Calculated properties

Compound; System; Theory; Remark; Result
amorphous HfO2 with 6.7 OH per nm²; "reaction O-H* + Hf(NMe2)4 → O-Hf(NMe2)3* + HNMe2 (Hf(NMe2)4 = tetrakis(dimethylamido)hafnium) at a full inhibitor layer of trimethoxy(propyl)silane (bound by Si(nPr)(OMe)3 + H* → SiC5H13O2* + CH4O; 2.5 per nm²), less one molecule per cell,, 1.19 nm² cell"; r2SCAN+rVV10; one patch of a glass that a learned potential made; "reacting H-N distance at the transition state 2.37 Å; reacting Hf-O distance at the transition state 2.28 Å; reacting O-H distance at the transition state 0.97 Å; reacting Hf-N distance at the transition state 2.09 Å"
amorphous InZnO_x (In/Zn = 1/3); "In atom (neighbours O at 2.03, 2.10, 2.13, 2.21 and 2.32 Å; nearest metal Zn at 2.90 Å; 2.37 Å from the defect) at an O vacancy (charge +1; the missing O was bonded to 1 In and 3 Zn; nearest metals Zn at 2.0 Å, Zn at 2.2 Å, In at 2.4 Å, Zn at 2.8 Å and Zn at 3.4 Å)"; LAK on r2SCAN geometries; "not checked against measurements; a learned potential made the glass; it may ionize in a larger cell; the isotropic part lacks core polarization; this form is never the stable one in HSE06"; "isotropic ¹¹⁵In hyperfine coupling 66.0 MHz; principal ¹¹⁵In hyperfine value (smallest in size) 59.0 MHz; principal ¹¹⁵In hyperfine value (middle in size) 60.0 MHz; principal ¹¹⁵In hyperfine value (largest in size) 77.0 MHz"
alpha-calcium digermanide; geometry optimized at the r²SCAN level; HSE06 + Boltzmann transport with a constant relaxation time; "the same calculation in r2SCAN missed its lab check on Hall coefficients for a constant mean free path; the mean Hall coefficient's sign depends on the scattering that is assumed"; "ordinary weak-field Hall coefficient at 295 K (negative if electron-like) (field along a) 45.6 ×10⁻¹⁰ m³/C; ordinary weak-field Hall coefficient at 295 K (negative if electron-like) (field along c) -1.53 ×10⁻¹⁰ m³/C; ordinary weak-field Hall coefficient at 295 K (negative if electron-like) (averaged over directions) 29.9 ×10⁻¹⁰ m³/C"
Ti in place of one Si atom 1.6 Å below the Ni/Si-terminated NiSi(010) surface; axes b < a < c; RPBE on rescaled rev-vdW-DF2 geometries; the same calculation in rev-vdW-DF2 missed its lab check on pure metals; "substitution energy (Ti taken from solid Ti, Si returned to solid Si) 0.33 eV; segregation energy (from the like site 5.0 Å deep, negative if this site is favored) -0.40 eV"
SrRuO3/t-BaTiO3 (P4mm)/SrRuO3 (001) junction with RuO2-terminated electrodes at zero bias (short circuit); 21 cation planes thick, ending in BaO, cubic perovskite SrRuO3 strained to fit the film, abrupt single-domain model, planes counted from the interface that the polarization points away from; r2SCAN+rVV10; not checked against measurements; "mean cation Bader charge in cation plane 13 1.56 e; mean cation Bader charge in cation plane 14 2.30 e; mean cation Bader charge in cation plane 15 1.56 e; mean cation Bader charge in cation plane 16 2.30 e; mean cation Bader charge in cation plane 17 1.56 e; mean cation Bader charge in cation plane 18 2.30 e"
substitutional N on an O site with added H near the amorphous Al2O3/amorphous InGaZnO4 interface; d_int = 2.7 Å (in a-InGaZnO4, from interface #2); HSE; "one site in one model; includes a wider rearrangement of the stack; an unsure charge correction; its depth differs with its charge; this method missed its lab check"; transition level above valence band of amorphous InGaZnO4 (+4/+3) 1.20 eV
nucleophilic cleavage by F⁻ of the Si–N bond in the Si(NHSiH3)2(OH)-NHSiH3 cluster model of Si3N4 in aqueous media; 1 M etchant, 3 more waters treated explicitly, associative channel; ωB97M-V/SMD//B3LYP-D4; "this method missed its lab check; the change with temperature is unreliable; ωB97M-V's Si-N barriers are far below those from measured etch rates"; "Gibbs energy barrier at 80 °C (largest rise from the reactants or any minimum reached first) 77.7 kJ/mol; log10 of the Eyring rate per bond in s⁻¹ (80 °C, 1 mol/L of etchant) 1.4"
gas-phase reaction [Sb(OH)3]2 → 2 Sb(OH)3; -; a collision-limit estimate on CCSD(T)//PBE0-D3(BJ); not checked against measurements; log10 of an upper bound on the high-pressure rate constant in s⁻¹ (200 °C) 12.9